hafnon (hafnium silicate), Sb(Hf), charge 0, spin 1/2, about D2d symmetry, nucleus: Sb with 8 O at 2.15 to 2.32 Å, part of the defect and with the most spin
functional: HSE06
remark: this charge is never the stable one; the isotropic part lacks core polarization
isotropic ¹²¹Sb hyperfine coupling a: 21333 MHz
axial ¹²¹Sb hyperfine coupling b (A∥ = a + 2b): 6.17 MHz